DFT results

- gold molybdenum telluride Au₄MoTe₄ in No. 11: r2SCAN+rVV10 crystal density 10.60 g/cm3, energy relative to the most stable decomposition products 98 meV per atom, cohesive energy Ec 3.52 eV atom⁻¹, density of states at the Fermi level 0.24 per eV per atom
- AlGe₃MoN₅ in No. 164: r²SCAN crystal density 5.32 g/cm3, energy relative to the most stable decomposition products 73 meV per atom, cohesive energy Ec 4.94 eV atom⁻¹, density of states at the Fermi level 0.07 per eV per atom
- Li2Mg2Rh2B in I4/mmm: r²SCAN crystal density 4.09 g/cm3, cohesive energy Ec 3.60 eV atom⁻¹, density of states at the Fermi level 0.262 per eV per atom
- Cu₅AlO₃S in No. 2: r2SCAN+rVV10 crystal density 5.92 g/cm3, energy relative to the most stable decomposition products 83 meV per atom, cohesive energy Ec 4.70 eV atom⁻¹
- cobalt aluminum molybdenum sulfide CoAl₂Mo₈S₂₀ in No. 164: PBEsol crystal density 4.61 g/cm3, energy relative to the most stable decomposition products 68 meV per atom, density of states at the Fermi level 0.08 per eV per atom
- NaSbO(O₂) in No. 12: r²SCAN crystal density 3.99 g/cm3, energy relative to the most stable decomposition products 703 meV per atom, cohesive energy Ec 3.51 eV atom⁻¹ [measured: NaSbO(O2) (brizziite, R-3): density 4.82 g/cm³ (specific gravity)]
- SiO₂ in No. 72: r²SCAN crystal density 2.57 g/cm3, energy relative to the most stable decomposition products -386 meV per atom, cohesive energy Ec 6.47 eV atom⁻¹ [measured: SiO2 (amorphous, fused quartz): density 2.2 g/cm³ (298 K); SiO2 (phase not stated): cohesive energy 6.41 eV per atom]
- RbCl₄F₅ in No. 87: r²SCAN crystal density 2.45 g/cm3, energy relative to the most stable decomposition products 83 meV per atom, cohesive energy Ec 2.00 eV atom⁻¹
- yttrium scandium rhodium boride Y₃Sc₇Rh₆B₁₄ in No. 191, spin-restricted: r²SCAN crystal density 5.96 g/cm3, cohesive energy Ec 6.16 eV atom⁻¹, density of states at the Fermi level 0.312 per eV per atom
- NaTh2B3N6 in P-1: r2SCAN+rVV10 crystal density 6.98 g/cm3, cohesive energy Ec 6.58 eV atom⁻¹
- copper titanium oxide Cu₄Ti₃O₈ in No. 166: r²SCAN crystal density 4.96 g/cm3, energy relative to the most stable decomposition products 98 meV per atom, cohesive energy Ec 5.59 eV atom⁻¹
- BaCu4O5 in C2/m: r²SCAN crystal density 5.82 g/cm3, energy relative to the most stable decomposition products 84 meV per atom, cohesive energy Ec 4.31 eV atom⁻¹